Within an independent-particle absorption spectrum (r2SCAN+rVV10, shifted to HSE06's gap), SrICl (Pnma) (gap: HSE06, wavelength: 589, thickness: 500) is found to have a calculated blueshift of the optical absorption onset from the electronic band gap of 0.11 eV, a refractive index n (λ = 589 nm) of 1.88 and a Δn at 589 nm of 0.017.

Within r2SCAN+U+rVV10, ScVO3 (Pnma) (gap: own, wavelength: 589, thickness: 500) is found to have a calculated blueshift of the optical absorption onset from the electronic band gap of 0.03 eV, a calculated Kane energy at the minimum direct band gap of 0.01 eV, a refractive index n (λ = 589 nm) of 2.11 and a Δn at 589 nm of 0.287.